First-principles data

Within LAK on r²SCAN geometries, Al-doped InGaZnO4 (R3m, 6.25% of Zn sites, 7.7×10²⁰ cm⁻³) (non-SOC calculation, crystal with distinct Ga and Zn layers, ordered array of charge-neutral dopants, undoped lattice constants from r2SCAN) (remark: the same calculation in HSE06 missed its lab check) is found to have a c-axis optical effective mass of the undoped host at the same electron density in the rigid-band approximation of 0.400 mₑ and an optical mass tensor component normal to c for undoped host bands rigidly filled to the same electron density of 0.391 mₑ. the gas-phase reaction SiMe3(NEt2) + HF → SiMe3F + HNEt2 was studied in r²SCAN-D4//PBE0-D3(BJ) (remark: not checked against measurements), where its 298 K reaction enthalpy equals -106.2 kJ mol⁻¹. Within scalar-relativistic r²SCAN, a neutral Si atom interacting with a neutral Rh atom in vacuum (screened-to-unscreened ratio of the internuclear potential, for the lowest state found) (remark: not checked against measurements) is found to have a Coulomb screening function at an internuclear distance of 1.8 Å of -0.000646 and a Coulomb screening function at an internuclear distance of 2 Å of -0.000911. The H_i–H_i center in MgO (charge +1, spin 1/2, about D2h symmetry, nucleus: O with 6 Mg at 2.09 to 2.11 Å, 2.75 Å from the atom with the most spin, mean of 2 alike) was studied in DD-PBE0 on HSE06 geometries (remark: this charge is never the stable one), where its isotropic hyperfine interaction with the oxygen-17 nucleus equals -7.82 MHz, its anisotropic part b of the ¹⁷O hyperfine interaction (A∥ = a_iso + 2b) equals -1.53 MHz, its ¹⁷O nuclear quadrupole coupling e²Qq/h equals 0.39 MHz and its Voronoi spin population of the atom equals 0.009 electrons. Within r²SCAN, the F_O–Al_Hf center in monoclinic HfO2 (#14) (charge 0, on the O site with 3 Hf at 2.04 to 2.14 Å, atom: F with 2 Hf at 2.16 to 2.24 Å, 1 Al at 2.36 Å and 5 O at 2.57 to 2.79 Å, part of the defect) is found to have a F Bader charge q (ground state) of -0.81 e. Zn single atom on defective free-standing 1H-MoSe2 monolayer with one missing Mo atom (at the first-order saddle point of the penetration path) was studied in r²SCAN+rVV10, where its out-of-plane distance from the centre plane of the sheet equals 0.28 Å, its Bader charge of Zn equals 0.83 e, its atomic moment of zinc by Hirshfeld analysis equals 0.05 μB, its total spin moment of the cell equals 2 μB, its d_min(Zn–Se) equals 2.49 Å and its ΔE_def(sheet) equals 0.37 eV. The mean line of the regular Si atoms inside the amorphous SiO2 on the channel's lower face in a stack of Al2O3-on-SiO2 dielectric stack on the (001) surface of silicon was studied in HSE06 ΔSCF (remark: one small model of the interface; the frozen core made Si's shifts 12% too large in test molecules; includes this model's interface dipole), where its Si 2p core-level shift with respect to the mean binding energy in the silicon interior equals 3.67 eV. Within ωB97M-V//ωB97X-D3(BJ), gaseous IrOF3⁺ (cation of: trifluorooxoiridium) is found to have a spin multiplicity of the ground state of 2. Within scalar-relativistic MP2, an isolated pair of neutral V and Sr atoms (lowest electronic state found, head-on collision, by centre-of-mass energy) (remark: not checked against measurements; far from CCSD(T), as second order isn't enough) is found to have a turning-point distance for a collision energy of 10 eV of 1.584 Å. hexagonal Al5W (#182) was studied in PBEsol + Boltzmann transport (remark: the same calculation in r2SCAN missed its lab check), where its λa at 295 K, electron mean free path from (ρλ)_a/ρph,a equals 22.9 nm, its c-axis electron mean free path at 295 K, ρλ/ρph equals 20.0 nm, its current-weighted electron MFP along a at 295 K equals 23.5 nm and its current-weighted electron MFP along c at 295 K equals 22.3 nm. Ir(CH2CHCH2)(CO)3(a) → Ir(CH2CCH2)(CO)3(a) + H(a) on the Ir(111) facet was studied in harmonic transition-state theory on rev-vdW-DF2 (remark: this method missed its lab check on barriers; the barrier may be far too high, as the path may not begin at the reactant's lowest pose; it probably has a faster way to split), where its log10(k_rev/s⁻¹) at 300 °C, per site at unit coverages equals 6.0 and its log10 of the probability of reaction per surface impingement from the gas at 300 °C equals 0.0. Within r²SCAN+rVV10, the band of the bend of OH bonded to In and Zn (mixed with the bend of OH bonded to two Zn; the lower in wavenumber of 2 such; one mode per cell) on a-InGaZnO4 terminated by OH at an areal density of 6.9 nm⁻² (computational cell 1.2 nm² in area) (remark: one small patch, and a learned potential made the glass) is found to have an assigned motion's contribution to the vibrational band of 71 %.